Simulation summary

non-crystalline 30.7Al2O3–26.1HfO2–24.8ZrO2–18.3SiO2 (mol%); r2SCAN+rVV10 (remark: a learned potential made the glass); optical dielectric constant: 3.47; static dielectric constant (electronic + ionic): 12.8
non-crystalline 77Ta2O5–23TeO2 (mol%); r2SCAN+rVV10 (remark: a learned potential made the glass); optical dielectric constant: 4.20; static dielectric constant (electronic + ionic): 19.9
amorphous Hf68Zr17Al10Si5 oxynitride with 50% N; r2SCAN+rVV10 (remark: a learned potential made the glass); optical dielectric constant: 5.79; static dielectric constant (electronic + ionic): 23.5
non-crystalline 79TiO2–21PbO (mol%); r2SCAN+rVV10 (remark: a learned potential made the glass); optical dielectric constant: 5.35; static dielectric constant (electronic + ionic): 32.4